| Formula | Symmetry | Case | Theory | Remark | Result |
|---|---|---|---|---|---|
| uncoated rutile-phase TiO$_2$(110) | - | ordered monolayer of the thiol C7H8S (R-SH → RS* + H*, R = benzyl, H* on a surface anion), coverage 3.49 molecules nm⁻², 2 per surface cell | rev-vdW-DF2 | this kind of calculation missed its lab check; sensitive to the slab's thickness; such changes were mostly too negative; protons moved, so the layer isn't quite the equation's product | change in work function on coating (the step in the vacuum level, with no band bending) -1.22 eV |
| non-crystalline In-Zn oxide of metal composition In:Zn = 1:5 | - | In atom (bonded to 4 O; to 5 O without the defect; 2.71 Å from the defect) at an O vacancy (charge +2; the missing O was bonded to 3 In and 1 Zn; nearest metals In at 2.3 Å, In at 2.4 Å, In at 2.7 Å, Zn at 2.8 Å and Zn at 3.2 Å) | LAK on r2SCAN geometries | such values missed their lab check, which had only other elements; a learned potential made the glass | quadrupole coupling C_Q of ¹¹⁵In 208 MHz |
| the gas-phase protolysis Rh(MeCp)(chd) + HI → Rh(chd)I + MeCpH | - | MeCpH: 1-methylcyclopentadiene, chd: 1,3-cyclohexadiene | transition-state theory with Eckart tunneling on PW6B95-D3(BJ)//ωB97X-D3(BJ) | the same calculation in ωB97M-V missed its lab check on rates | log10 of the rate constant in cm³ molecule⁻¹ s⁻¹ (100 °C, high-pressure limit) -20.6; log10 of the rate constant in cm³ molecule⁻¹ s⁻¹ (200 °C, high-pressure limit) -19.2; log10 of the rate constant in cm³ molecule⁻¹ s⁻¹ (300 °C, high-pressure limit) -18.2; log10 of the rate constant in cm³ molecule⁻¹ s⁻¹ (400 °C, high-pressure limit) -17.5 |
| transition state in the aqueous oxidation of the Ge-Ge bond of Ge(GeH3)3-GeH3 (a cluster model of germanium) by H2O2 with HCl | - | 3 further explicit waters, etchant at 1 mol/L, its parts already together, one-step oxidation; at this point: 2 Ge-O bonds form, Ge-Ge breaks and O-O breaks | ωB97M-V/SMD//B3LYP-D4 | probably too high, as this functional overestimates saddles with a long O-O bond | Ge-Ge Wiberg bond order (bond to the leaving group) 0.77; intrinsic atomic orbital charge on the central Ge -0.07 e; intrinsic atomic orbital charge on the leaving Ge 0.38 e; Ge-O Wiberg bond order (forming bond) 0.17 |
| non-crystalline In-Ga oxide of metal composition In:Ga = 3:1 | - | O atom (bonded to 2 In and 1 Ga; to 1 In and 2 Ga without the defect; 2.62 Å from the defect) at interstitial H (charge -1; as a hydroxyl; nearest metals In at 2.6 Å, In at 2.6 Å, In at 2.7 Å, In at 2.7 Å and In at 3.1 Å) | LAK on r2SCAN geometries | such values missed their lab check; a learned potential made the glass; metals trap two of the electrons, and in HSE06 such forms are almost never as stable as charge +1; includes a lasting rearrangement of the glass | quadrupole coupling C_Q of ¹⁷O 4.56 MHz |
| 0.25 ML O(fcc)/Ir(111)-(2×2) | - | Mo atom (bonded to O and 4 Cl, and to O of the surface) of intact adsorbed MoOCl4, adsorption density 0.98 nm⁻² | r2SCAN+rVV10 | at best metastable, as a reacted form is lower | bond length Mo-O 1.75 Å; shortest bond length Mo-Cl 2.30 Å; longest bond length Mo-Cl 2.64 Å; bond length Mo-O (to the surface) 2.05 Å; height above the adsorbate-free surface's top heavy atom 1.5 Å |
| slab model of the monoclinic Hf$_{0.5}$Zr$_{0.5}$O$_2$ ($\bar{1}$11) surface (P21/c, free-standing, 6 cation layers) | - | alternating Hf and Zr layers, bare, 1 Ca and 1 V_O per 44 Å² cell with Ca substituted for Hf, dopants in the outermost cation layer | r2SCAN+rVV10 | this method missed its lab check | segregation energy from the film's middle (negative if favorable) -2.195 eV per Ca |
| a-InGaZnO$_4$ | - | O atom (of a hydroxyl; neighbours In at 2.15 Å (which has 5 O), In at 2.20 Å (6 O); H at 0.983 Å; 0.98 Å from the defect) at an O vacancy holding two H (charge 0; as one H on metal and a hydroxyl; the missing O was bonded to 3 In; nearest metals In at 2.0 Å, In at 2.2 Å, In at 2.3 Å, Zn at 3.0 Å and In at 3.2 Å) | LAK on r2SCAN geometries | such values missed their lab check; a learned potential made the glass; includes a lasting rearrangement of the glass; the sign means little, as η is near 1 | quadrupole coupling C_Q of ¹⁷O -4.92 MHz; field-gradient asymmetry η 0.89 |
| non-crystalline In-Ga oxide of metal composition In:Ga = 1:5 | - | O atom (bonded to 1 In and 2 Ga; 2.49 Å from the defect) at an O vacancy holding one H (charge -1; as H on metal; the missing O was bonded to 1 In and 2 Ga; nearest metals Ga at 1.4 Å, Ga at 1.6 Å, In at 2.4 Å, Ga at 2.8 Å and Ga at 3.4 Å) | LAK on r2SCAN geometries | such values missed their lab check; a learned potential made the glass; metals trap two of the electrons, and in HSE06 such forms are almost never as stable as charge +1 | quadrupole coupling C_Q of ¹⁷O -4.94 MHz |
| Cl diffusion along the (10-11)[1-210] symmetric tilt grain boundary in hcp Ru | - | - | RPBE | the same calculation in r2SCAN missed its lab check | segregation energy from its most stable site in bulk Ru (negative if bound) -0.61 eV |
| SiO$_2$(101) (α-cristobalite, 4.9 single silanols/nm²) | - | band of the rock of CH3 bonded to Si (mixed with the antisymmetric Si-C stretch of CH3 bonded to Si; the 2nd highest in wavenumber of 3 such; 2 modes per cell) at the reacting site before the step O-SiMe3* + WF6 → O-WF5* + SiMe3F (earlier: SiMe3(NMe2) binds at O-H and loses NMe2 as HNMe2), simulation cell of 1.6 nm² | r2SCAN+rVV10 | such values missed their lab check in r2SCAN+rVV10 | harmonic wavenumber of the band's lowest mode 758 cm-1; harmonic wavenumber of the band's highest mode 768 cm-1 |
| FeCl2(10-14) | - | reaction Fe(NH3)2* + 2 Cl* → Fe vacancy + FeCl2(NH3)2(g) at a top Fe atom (originally bonded to 5 Cl), 1.50 nm² cell | r2SCAN+rVV10 | not checked against measurements; includes a rearrangement of the surface; the vacancy's form may be peculiar to r2SCAN+rVV10 | desorption energy of the etch product 2.12 eV |
| Pca2_1 Hf$_{0.5}$Zr$_{0.5}$O$_2$ (100) slab in vacuum (6 cation layers) | - | polar axis c, Hf and Zr in alternate planes, 1×2 cell, bare, doped with 1 La for Hf and 1 F for O per 51 Å² cell, dopants in the outermost cation layer at the face with the lower vacuum level before doping | PBEsol on r2SCAN+rVV10 geometries | the same calculation in r2SCAN+rVV10 missed its lab check; the doped film is only metastable | segregation energy from the film's middle (negative if favorable) -2.077 eV per La |
| Mn_5 on clean NiAl(110) | - | most stable three-dimensional or standing geometry | r2SCAN+rVV10 | the heaped form may be barely stable, or a saddle | shortest Mn-Mn distance within the cluster 2.55 Å; shortest distance to a surface Ni atom 2.44 Å; net Bader charge on the cluster 0.89 e; net Hirshfeld spin moment on the cluster 5.0 μB; adhesion energy against the free cluster frozen in this shape (positive if bound) 8.88 eV |
| ordered Hf$_{0.5}$Zr$_{0.5}$O$_2$ | Pc | fluorine–magnesium complex (F$_{O}$–Mg$_{Hf}$), polar orthorhombic phase, Hf and Zr in alternate (001) planes, charge 0, spin 1/2, on the O site with 1 Hf and 2 Zr at a mean 2.11 Å, about C1 symmetry, nucleus: O with 1 Mg at 2.10 Å, 1 Hf at 2.26 Å and 1 Zr at 2.27 Å, with the most spin | HSE06 hybrid DFT | this charge is never the stable one | principal ¹⁷O hyperfine value (smallest in size) 78.3 MHz; principal ¹⁷O hyperfine value (middle in size) 79.8 MHz; principal ¹⁷O hyperfine value (largest in size) -298 MHz; core-polarization part of the isotropic ¹⁷O hyperfine coupling 107 MHz |
| amorphous In-Zn oxide (In:Zn = 5:1) | - | In atom (neighbours O at 2.11, 2.19, 2.24, 2.39 and 2.45 Å; H at 1.77 Å; nearest metal In at 3.30 Å; 1.77 Å from the defect) at an O vacancy holding two H (charge 0; as two H on metals; the missing O was bonded to 2 In and 1 Zn; nearest metals Zn at 1.9 Å, In at 2.2 Å, In at 2.4 Å, Zn at 3.2 Å and In at 3.4 Å) | HSE06 ΔSCF on r2SCAN geometries | not checked against measurements; a learned potential made the glass; the structure isn't a minimum in HSE06 | core-level In 3d binding-energy shift (relative to its element's mean in the defect-free film) -0.07 eV |
| bare β-Ga2O3(010) | - | Al atom (in C2H6Al; bonded to 2 C, and to 2 O of the surface) of reacted AlMe3 (split into C2H6Al (on Ga and O) and CH3 (on Ga)), coverage 0.73 per nm² | r2SCAN+rVV10 | the surface is metastable, as it has a lower form; other products may be lower | shortest bond length Al-C 1.93 Å; longest bond length Al-C 2.13 Å; shortest bond length Al-O (to the surface) 1.76 Å; longest bond length Al-O (to the surface) 1.81 Å; height above the adsorbate-free surface's top heavy atom 1.2 Å |
| Ag_i in amorphous HfSiO$_4$ | - | in the 0 charge state, mean over the most stable site of each cell | r2SCAN meta-GGA | a learned potential made the glass; an electronic state is unsure | Bader charge of Ag 0.31 e; net spin moment 1 μB |
| Mo | Im$\bar{3}$m | solute Au on the (110) surface, (5 4 $\bar{1}$) vicinal without reconstruction, Au adatoms on 11.5 Å wide terraces separated by steps running along [1$\bar{1}$1], Au–Au spacing 8.1 Å parallel to the steps | DFT (PBEsol) | converged only to about 0.04 eV | change in the work function from the clean surface's -0.10 eV |
| amorphous In2O3 | - | O atom (bonded to 4 In; 3.34 Å from the defect) at interstitial H (charge -1; as a hydroxyl; nearest metals In at 2.6 Å, In at 2.7 Å, In at 2.7 Å, In at 2.9 Å and In at 2.9 Å) | HSE06 on r2SCAN geometries | such values missed their lab check; a learned potential made the glass; metals trap two of the electrons, and in HSE06 such forms are almost never as stable as charge +1; includes a lasting rearrangement of the glass | quadrupole coupling C_Q of ¹⁷O 2.22 MHz |
| TiC | Fm-3m | interstitial O, most stable site, O takes a site of C and pushes that atom out, O next to 6 Ti and 1 C, host C displaced off the lattice sites, O taken from H2O with release of H2 | r2SCAN+rVV10 on rescaled r2SCAN geometries | not checked against measurements | solution energy (without zero-point energy) 1.27 eV; solution energy (with zero-point energy from r2SCAN) 1.04 eV |
| gas-phase ligand exchange NbH3Cp2 + Al(CH3)3 → NbH3(CH3)Cp + Al(CH3)2Cp | - | - | ωB97M-V//ωB97X-D3(BJ) | not checked against measurements | reaction enthalpy at 298 K 214.1 kJ/mol; Gibbs energy of reaction at 100 °C and 1 bar 197.3 kJ/mol; Gibbs energy of reaction at 200 °C and 1 bar 192.8 kJ/mol; Gibbs energy of reaction at 300 °C and 1 bar 188.1 kJ/mol; Gibbs energy of reaction at 400 °C and 1 bar 183.4 kJ/mol |
| the reaction Al(C2H5)2(Cp)* → Al(C2H5)(Cp)* + C2H5* on Al/Cu-terminated θ-CuAl2(101) | - | - | harmonic transition-state theory on RPBE//rev-vdW-DF2 | - | log10 of the forward rate constant in s⁻¹ (200 °C) 6.2; log10 of the forward rate constant in s⁻¹ (300 °C) 7.1; log10 of the forward rate constant in s⁻¹ (400 °C) 7.8; log10 of the backward rate constant in s⁻¹ (300 °C, per site at unit coverages) 5.1; log10 of the reaction probability per collision from the gas (300 °C) -11.6 |
| amorphous In-Ga-Zn oxide (In:Ga:Zn = 3:2:1) | - | In atom (bonded to 6 O; 3.85 Å from the defect) at an O vacancy holding two H (charge 0; as two H on metals; the missing O was bonded to 1 In, 1 Ga and 1 Zn; nearest metals Ga at 1.8 Å, Zn at 1.9 Å, In at 2.2 Å, Ga at 3.2 Å and Ga at 3.5 Å) | HSE06 on r2SCAN geometries | such values missed their lab check, which had only other elements; a learned potential made the glass | quadrupole coupling C_Q of ¹¹⁵In 168 MHz |
| 4H-SiC | - | carbon–oxygen complex (C$_{i}$–O$_{i}$), 4H polytype, charge -2, C1 symmetry, local vibrational mode: the highest of 4 found about its light atoms | PBEsol at r2SCAN's lattice | - | harmonic wavenumber 1317 cm-1 |
| pristine GaN (10$\bar{1}$0) facet | - | N atom (bonded to 2 C and Si, and to Ga of the surface) of intact adsorbed SiH3(NiPr2), adsorption density 1.01 nm⁻² | r2SCAN ΔSCF on r2SCAN+rVV10 geometries | not checked against measurements; at best metastable, as a reacted form is lower | core-level N 1s binding-energy shift (relative to N bonded to 2 C and Si in gaseous SiH3(NiPr2)) 0.93 eV; initial-state part of the N 1s shift (relative to N bonded to 2 C and Si in gaseous SiH3(NiPr2)) 2.70 eV; final-state (screening) part of the N 1s shift (relative to N bonded to 2 C and Si in gaseous SiH3(NiPr2)) -1.77 eV |
| cubic Y2O3 | Ia-3 | Al on Y's site next to Ca on Y's site, charge 0, spin 1/2, on the Y site with 6 O at a mean 2.28 Å and the Y site with 6 O at a mean 2.28 Å, about C1 symmetry | HSE06 hybrid DFT | a lower, rearranged state exists | net spin on all the Al atoms -0.01 electrons; net spin on all the Ca atoms 0.00 electrons; net spin on all the O atoms 1.03 electrons; net spin on all the Y atoms -0.02 electrons |
| o-Hf$_{0.5}$Zr$_{0.5}$O$_2$(100) on a-SiO$_2$ | - | Zr atom (bonded to 6 O at 2.10 to 2.30 Å and 1 Cl at 2.42 Å; bonded to the added Cl; 1.7 Å into the orthorhombic Hf0.5Zr0.5O2 from the interface) at an O vacancy with added Cl (charge 0; spin moment 1 μB; 0.6 Å into the orthorhombic Hf0.5Zr0.5O2 from the interface) in a stack | r2SCAN ΔSCF on HSE06 geometries | atoms' shifts narrowly missed their lab check; one small model of the interface; the alloy is an ordered stand-in; the mean of any spin-split line | core-level Zr 3d binding-energy shift (relative to the same atom without the defect) -1.43 eV |
| Cu_6 on clean GaAs(110) | - | lowest-energy structure found, unreacted with the surface | r2SCAN+rVV10 | this method missed its lab check; an atom lies within the surface; includes a change of depth between the clusters; a larger cell may hold a lower, longer shape; rests on an intact structure that is metastable against reacting with the surface | energy to split into adsorbed clusters of 4 and 2 atoms 0.35 eV; energy to split into adsorbed clusters of 3 and 3 atoms 1.21 eV |
| initially clean SrO-terminated tetragonal SrTiO$_3$(001) slab with 2.5 HBr per square nanometre adsorbed | - | reaction HBr(g) → HBr(surface, split or whole), cell area 1.21 nm² | (RPA+rSE)@PBEsol//r2SCAN+rVV10 | not checked against measurements; rSE may overbind here | mean reaction energy (from zero up to this coverage) -2.33 eV |
| SiH2I adsorbed on Si-terminated TaSi2(10-12) precovered with 3.9 N(CH3)2 per nm² | - | 1.53 nm² cell | r2SCAN+rVV10//rev-vdW-DF2 | the same calculation in rev-vdW-DF2 missed its lab check on clean surfaces; the surface itself rearranges; the layer rearranges into a higher form than its reference, and a lower one may exist; an adsorbed state may be short-lived | formation energy (against SiH4(g), HI(g) and H2(g)) -1.29 eV; change in adsorption energy from the clean surface (positive if weaker) 0.58 eV |
| HfSiO4 | I41/amd | N on O's site, net spin 1 μB at charge 0 and 0 μB at charge -1 | DD-r2SCAN | such values missed their lab check | relaxation energy (charge 0, from the geometry of charge -1) 1.33 eV; Huang Rhys factor (charge 0, from the geometry of charge -1) 34; effective phonon energy (charge 0, along the 0/-1 configuration coordinate) 33 meV; relaxation energy (charge -1, from the geometry of charge 0) 1.32 eV; Huang Rhys factor (charge -1, from the geometry of charge 0) 32; effective phonon energy (charge -1, along the 0/-1 configuration coordinate) 35 meV |